DFT results

We ran DFT (r2SCAN) on silver zinc gallium sulfide (AgZnGaS3) (Cm) and found that its main Raman peak position is 240 cm^-1, its % of total integrated Raman intensity in the dominant peak is 25, its scattering efficiency of the strongest Raman line is 590 ×10⁻⁹ per cm per sr, its total Raman scattering efficiency is 2300 ×10⁻⁹ per cm per sr and its ⟨ε∞⟩ is 6.04.
Experimentally, Y2Si2O7 (phase not stated) has a refractive index of 1.744 (at 589 nm, greatest principal value). We ran DFT (r2SCAN) on y-yttrium disilicate and found that its electronic part of the relative permittivity (εel) is 3.08, its vibrational part of the static dielectric constant is 9.27, its refractive index (RI) is 1.76, its linear birefringence is 0.019, its optical reflectivity at photon energies below Eg is 0.075 and its αel is 14.1 Å³ per formula unit.
When electrons in CdSe (P63mc) is calculated with r2SCAN + SOC, the maximum power factor divided by relaxation time at 300 K is 1.2 ×10¹⁰ W/(m K² s), the maximum power factor divided by relaxation time at 600 K is 3.4 ×10¹⁰ W/(m K² s) and the maximum power factor divided by relaxation time at 900 K is 6.1 ×10¹⁰ W/(m K² s).
We ran r2SCAN + SOC on holes in bismuth magnesium oxide (BiMgO3) (R3) (remark: The undoped crystal's own electrons and holes change the coefficient by 10 μV/K or more up to 10¹⁸ per cm³ at 900 K, and the second set's often at heavier doping and lower temperature too. Those values hang on the gap, and on giving electrons and holes the same relaxation time. r2SCAN usually makes a gap too narrow. HSE06 gives these bands a gap of 1.97 eV) and found that its Seebeck coefficient S at T = 900 K and doping concentration 1e+18 cm⁻³ is 644 μV/K, its Seebeck coefficient S at T = 900 K and doping concentration 1e+19 cm⁻³ is 588 μV/K, its Seebeck coefficient S at T = 900 K and doping concentration 1e+20 cm⁻³ is 392 μV/K and its Seebeck coefficient S at T = 900 K and doping concentration 1e+21 cm⁻³ is 193 μV/K.
We ran r2SCAN + SOC on Cu2HgSnTe3S (Cm) (remark: The undoped crystal's own electrons and holes change the coefficient by 10 μV/K or more up to 10²⁰ per cm³ at 300 K, up to 10²⁰ at 600 K and up to 10²⁰ at 900 K, and the second set's often at heavier doping and lower temperature too. Those values, of which some even have their sign reversed, hang on the overlap, and on giving electrons and holes the same relaxation time. r2SCAN can close a real gap. HSE06 gives these bands a gap of 0.25 eV) and found that its intrinsic Seebeck coefficient at 300 K with DOS scattering is -75 μV/K, its intrinsic Seebeck coefficient at 600 K with DOS scattering is -71 μV/K and its intrinsic Seebeck coefficient at 900 K with DOS scattering is -63 μV/K.
When hafnium ruthenium antimonide (Hf2Ru3Sb2) (R3m) (at 300 kelvin) is calculated with DFT (r2SCAN), the a-axis κph within one 100 nm crystallite is 6.7 W/(m·K), the grain-interior phonon thermal conductivity parallel to b at 100 nm grain size is 6.7 W/(m·K) and the lattice contribution to the thermal conductivity along c within one grain of size 100 nm is 5.8 W/(m·K).
When holes in benitoite-type BaSi4O9 is calculated with r2SCAN + SOC, the Seebeck coefficient S at T = 900 K and doping concentration 1e+18 cm⁻³ is 802 μV/K, the Seebeck coefficient S at T = 900 K and doping concentration 1e+19 cm⁻³ is 603 μV/K, the Seebeck coefficient S at T = 900 K and doping concentration 1e+20 cm⁻³ is 405 μV/K and the Seebeck coefficient S at T = 900 K and doping concentration 1e+21 cm⁻³ is 210 μV/K.
We ran r2SCAN+U on BaCrP2O7 (P-1) (at 300 kelvin) and found that its median vg (heat carriers, lowest-κ direction) is 1.5 km s⁻¹ and its median lifetime of the phonons responsible for heat conduction along the hardest heat-flow direction is 8.2 ps.
We ran DFT (r2SCAN) on sodium disilicate (Pbcn) and found that its average on-site IFC (Na) is 62 N/m, its average on-site IFC (Si) is 771 N/m and its average on-site IFC (O) is 349 N/m.
When Sb2OSe2 (C2/m) (at 300 kelvin) is calculated with r2SCAN+rVV10, the lattice component of thermal conductivity (κl) is 2.1 W/(m·K), the isotopically pure κph is 2.2 W/(m·K), the lattice contribution to the thermal conductivity with 100 nm grains is 1.7 W/(m·K), the thermal diffusivity of the lattice is 1.3 mm²/s, the CV per unit volume is 1.59 MJ/(m³ K) and the heat-capacity-weighted phonon–phonon linewidth in per cent of frequency is 5.4.
When thallium copper tantalum sulfide (TlCu2TaS4) (Ama2) is calculated with DFT (r2SCAN), the main Raman peak position is 432 cm^-1, the % of total integrated Raman intensity in the dominant peak is 19, the scattering efficiency of the strongest Raman line is 720 ×10⁻⁹ per cm per sr, the total Raman scattering efficiency is 3800 ×10⁻⁹ per cm per sr and the ⟨ε∞⟩ is 6.01.
When ScAlCO (P6_3mc) is calculated with DFT (r2SCAN), the ε(0) is 19.2.
We ran HSE06 + SOC on electron carriers in CaMg(AsO4)F (C2/c) and found that its Seebeck coefficient S at T = 300 K and doping concentration 1e+18 cm⁻³ is -397 μV/K, its Seebeck coefficient S at T = 300 K and doping concentration 1e+19 cm⁻³ is -207 μV/K and its Seebeck coefficient S at T = 300 K and doping concentration 1e+20 cm⁻³ is -66 μV/K.
We ran r2SCAN + SOC on holes in Cu2MgSiSe4 (I-42m) and found that its Seebeck coefficient S at T = 900 K and doping concentration 1e+18 cm⁻³ is 760 μV/K, its Seebeck coefficient S at T = 900 K and doping concentration 1e+19 cm⁻³ is 570 μV/K, its Seebeck coefficient S at T = 900 K and doping concentration 1e+20 cm⁻³ is 375 μV/K and its Seebeck coefficient S at T = 900 K and doping concentration 1e+21 cm⁻³ is 199 μV/K.
When Rb2Pt(IO3)6 (R-3) (at 300 K) is calculated with DFT (r2SCAN), the ω at 50% κph accumulation (100 nm grains) is 38 cm^-1 and the ω at 90% κph accumulation (100 nm grains) is 169 cm^-1.
We ran r2SCAN+rVV10 on RhTe6I3 (R-3c) (at 300 kelvin) and found that its median vg (heat carriers, lowest-κ direction) is 0.86 km s⁻¹ and its median lifetime of the phonons responsible for heat conduction along the hardest heat-flow direction is 21 ps.